formula, symmetry, system, method, result
monoclinic CdCu2Se3SiTe, "Cm, no. 8", -, r2SCAN, density 5.53 g/cm³; energy above competing phases 21 meV/atom; cohesive energy 3.32 eV/atom
monoclinic Pd7PtIn2Al2 intermetallic, "Pm, no. 6", (001) face, r²SCAN+rVV10, surface energy 1.78 J/m2
orthorhombic Ac3GeS2 (100) surface, "Pmma, no. 51", -, r2SCAN, surface energy 0.62 J/m2
orthorhombic TaNiPt2 intermetallic, "Pmmn, no. 59", -, r2SCAN, density 18.06 g/cm³; energy above competing phases -46 meV/atom; cohesive energy 6.69 eV/atom; states at Fermi level 0.47 per eV per atom